First-principles data

Within r2SCAN+rVV10, the reaction Al-O-H* + HfCl4 → Al-O-HfCl3* + HCl (next cycle's ligand exchange; following O-H* + AlMe3 → O-AlMe2* + CH4 and then O-AlMe2* + H2O → O-AlMe(OH)* + CH4 and then O-AlMe(OH)* + H2O → O-Al(OH)2* + CH4; the grafted Al is bonded to one O and one OH of the surface) on α-cristobalite SiO<sub>2</sub>(101) with 4.9 single Si-OH groups per nm² (1.63 nm² cell) is found to have a TS distance between the H and Cl atoms that become bonded of 1.30 Å, a TS distance between the Hf and O atoms that become bonded of 1.95 Å, a TS bond length of the O–H bond that is cleaved of 2.00 Å, a TS bond length of the Hf–Cl bond that is cleaved of 2.92 Å and a lower bound on the magnitude of the imaginary frequency at the transition state of 128 cm^-1.
The reaction Ge-H* + SiH3Cl → Ge-SiH3* + HCl on H-passivated Ge(100)-2×1 with each dimer atom bonded to one H (1.28 nm² cell) was studied in r2SCAN+rVV10, where its H–Cl separation at the saddle point for the bond that forms equals 2.03 Å, its Si–Ge separation at the saddle point for the bond that forms equals 2.74 Å, its d<sub>TS</sub>(Ge–H) of the bond cleaved in the reaction equals 1.80 Å, its d<sub>TS</sub>(Si–Cl) of the bond cleaved in the reaction equals 3.08 Å and its lower bound on ν<sub>imag</sub> of the transition state equals 302 cm^-1.
Within r2SCAN+rVV10, the reaction Si-H* + HfCl4 → Si-HfCl3* + HCl on 4H-SiC(0001) surface with each outermost Si atom capped by a single H (0.98 nm² cell) (remark: on the hexagonally stacked one of this polytype's two terraces) is found to have a H–Cl separation at the saddle point for the bond that forms of 1.34 Å, a Hf–Si separation at the saddle point for the bond that forms of 3.11 Å, a d<sub>TS</sub>(Si–H) of the bond cleaved in the reaction of 2.34 Å and a lower bound on ν<sub>imag</sub> of the transition state of 78 cm^-1.
Within r2SCAN+rVV10, the reaction N-H* + HfCl4 → N-HfCl3* + HCl (first ligand exchange) on aminated monoclinic HfO2(001), with 3.8 bridging NH2 and 3.8 bridging OH per nm² (1.06 nm² cell) (remark: other bonds change too) is found to have a TS distance between the H and Cl atoms that become bonded of 1.35 Å, a TS distance between the Hf and N atoms that become bonded of 2.08 Å, a TS bond length of the N–H bond that is cleaved of 1.84 Å, a TS bond length of the Hf–Cl bond that is cleaved of 2.83 Å and a lower bound on the magnitude of the imaginary frequency at the transition state of 220 cm^-1.